{"formula": "clean TiN(100) slab", "case": "C atom (in C2H6N; bonded to 3 H and N; one of 2 alike) of the adsorbed product of the step SiH(NMe2)3 → SiH(NMe2)2* + NMe2*, coverage 0.86 per nm²", "xc": "PBEsol ΔSCF on r2SCAN+rVV10 geometries", "remark": "its lab check passed, but had no case like this; the program warned about the relaxation's electronic state; the product may have lower forms; the hole is probably overscreened in this small cell", "core-level C 1s binding energy (from the Fermi level, calibrated to one measured line) [eV]": 285.88}
{"formula": "reaction W((CH3)3CN)2(N(CH3)2)2* → W((CH3)3CN)2(N(CH3)2)* + N(CH3)2* on Si-terminated tetragonal WSi2(112)", "xc": "rev-vdW-DF2", "remark": "this method puts whole depositions too far uphill", "reaction energy (each species adsorbed separately) [eV]": -1.16}